Computed values

crystal, system, method, remark, result
reaction MoH2Cp2* → MoHCp2* + H* on Mo(111), -, r2SCAN+rVV10//rev-vdW-DF2, the same calculation in rev-vdW-DF2 missed its lab check; it probably has a faster way to split, "forward activation barrier from the adsorbed reactant 0.08 eV; Ea,app (from the gas-phase reactant) -4.08 eV"
the reaction C6H6* → cyclo[CCHCHCHCHCH]* + H* on Co(0001), -, rev-vdW-DF2, this method missed its lab check, "forward activation barrier from the adsorbed reactant 1.00 eV; Ea,app (from the gas-phase reactant) -0.63 eV"
fragmentation of surface-bound MoO(NH2)Cl3 into surface-bound MoOCl3 and NH2 on the (001) face of beta-Mo2N terminated by molybdenum and nitrogen, -, RPBE//rev-vdW-DF2, -, forward activation barrier from the adsorbed reactant 0.86 eV
dissociation of Ru(acac)(CO)2* into Ru(CO)2* and acac* on the Ru(0001) surface, acac: acetylacetonate, RPBE//rev-vdW-DF2, -, forward activation barrier from the adsorbed reactant 0.85 eV
the reaction Ir(C2H5)(CO)3* → Ir(C2H4)(CO)3* + H* on Ir(111), -, rev-vdW-DF2, "this method missed its lab check; a ligand is bound by another atom than usual; only an estimate, as no saddle converged; further bonds break past the saddle", forward activation barrier from the adsorbed reactant 0.38 eV
the reaction BN* → B* + N* on Si-terminated tetragonal MoSi2(112), -, r2SCAN+rVV10//rev-vdW-DF2, the same calculation in rev-vdW-DF2 missed its lab check; the surface itself rearranges, forward activation barrier from the adsorbed reactant 1.51 eV
surface step cyclo[CH(SiI2)CHCHCHCH]* → (Cp)* + SiI2* on the Ru/Si-terminated CsCl-type RuSi(110) surface, -, RPBE//rev-vdW-DF2, -, forward activation barrier from the adsorbed reactant 0.78 eV
cyclo[CH(O)CHCHCHCH]* + * → cyclo[CCHCH(O)CHCH]* + H* over W(110), -, optB88-vdW//rev-vdW-DF2, the same calculation in rev-vdW-DF2 missed its lab check, forward activation barrier from the adsorbed reactant 0.86 eV